Computed values

Q: What does DFT-r2SCAN give for rhombohedral Y8Ge3PS4 [R-3m]?
A: The calculated bandgap is 0.00 eV.

Task: estimate the DFT-r2SCAN result for orthorhombic Cu2AgZn [Cmcm].
Answer: calculated bandgap 0.00 eV

Q: What does DFT-HSE06 give for C3H5F5N2O2V2 [P21]?
A: The calculated bandgap is 4.38 eV.

Q: What does DFT-HSE06 give for tetragonal CrSnMoO6 [P42nm]?
A: The calculated bandgap is 1.86 eV.

Q: What does GW (G₀W₀@r2SCAN) give for rhombohedral Ba3Er4O9 [R32] (remark: 4f levels left out)?
A: The calculated bandgap is 5.24 eV.

Q: What does DFT-HSE06 give for monoclinic BaHgPdF6 [C2]?
A: The calculated bandgap is 3.52 eV.

Task: estimate the DFT-HSE06 result for monoclinic Na2Tl3PuO6 [C2/m].
Answer: calculated bandgap 1.99 eV

Task: estimate the DFT-HSE06 result for Y2Co2Ge3 [Cmcm].
Answer: calculated bandgap 0.00 eV

Task: estimate the DFT-HSE06 result for triclinic Rb2MnGeI6 [P1].
Answer: calculated bandgap 3.12 eV

Task: estimate the DFT-HSE06 result for Li3Ce2NpSe6 [C2/m].
Answer: calculated bandgap 2.04 eV

Task: estimate the DFT-HSE06 result for Co2PdTa4S12 [C2/m].
Answer: calculated bandgap 0.25 eV

Q: What does DFT-HSE06 give for trigonal Co2N [P-31m]?
A: The calculated bandgap is 0.00 eV.

Q: What does r2SCAN+U give for orthorhombic U(PO4)F [Pnma]?
A: The calculated bandgap is 1.84 eV.

Q: What does r2SCAN+rVV10 give for triclinic C10H18N2O7Zn [P-1]?
A: The calculated bandgap is 3.91 eV.

Task: estimate the DFT-HSE06 result for monoclinic Ba7Au4O [C2/m].
Answer: calculated bandgap 0.00 eV

Q: What does DFT-HSE06 give for trigonal KPbNpCl6 [P-31c]?
A: The calculated bandgap is 3.78 eV.

Task: estimate the DFT-HSE06 result for rhombohedral CsUCl6 [R-3m].
Answer: calculated bandgap 3.70 eV

Task: estimate the r2SCAN+rVV10 result for Ba2CuP2 [C2/m].
Answer: calculated bandgap 0.00 eV

Task: estimate the DFT-HSE06 result for monoclinic Rb3CuMg2Br9 [C2/m].
Answer: calculated bandgap 1.24 eV

Q: What does DFT-HSE06 give for monoclinic Fr4AmO5 [C2]?
A: The calculated bandgap is 2.18 eV.

In the lab, Si (Fd-3m) shows a band gap of 1.1 eV (bulk).
Q: What does DFT-HSE06 give for monoclinic Si [P21/m]?
A: The calculated bandgap is 1.38 eV.

Q: What does r2SCAN+rVV10 give for monoclinic Ca12P5N2 [C2/m]?
A: The calculated bandgap is 0.00 eV.

Q: What does DFT-r2SCAN give for rhombohedral Rh3In4 [R-3m]?
A: The calculated bandgap is 0.00 eV.

Q: What does DFT-HSE06 give for monoclinic RbTlMoO4 [P21/m]?
A: The calculated bandgap is 4.13 eV.

Task: estimate the DFT-HSE06 result for rhombohedral ScInSe2 [R-3m].
Answer: calculated bandgap 0.48 eV

When MgSe (zinc blende, F-43m) is measured, the band gap is 4.05 eV (300 K).
Task: estimate the DFT-HSE06 result for tetragonal MgSe [P42/mnm].
Answer: calculated bandgap 3.64 eV

Task: estimate the DFT-HSE06 result for monoclinic C11H9AgCl4N2O2 [P21].
Answer: calculated bandgap 3.53 eV

Task: estimate the DFT-HSE06 result for zircon-type EuCrO4.
Answer: calculated bandgap 0.86 eV

Q: What does DFT-HSE06 give for Rb2NaUF8 [I-4m2]?
A: The calculated bandgap is 3.40 eV.

Task: estimate the DFT-HSE06 result for Sr2RuCuN [P4/mmm].
Answer: calculated bandgap 0.00 eV

Task: estimate the DFT-HSE06 result for Ca2Pd4Si3 [Cmce].
Answer: calculated bandgap 0.00 eV

Q: What does r2SCAN+U give for orthorhombic LiMnCr2F8 [Cmm2]?
A: The calculated bandgap is 1.34 eV.